According to HSEsol+SOC, WMoO3 (R3c, no. 161) has an enthalpy of mixing ΔH_mix from the R-3c end members Mo2O3 and W2O3 of -15.64 meV/atom.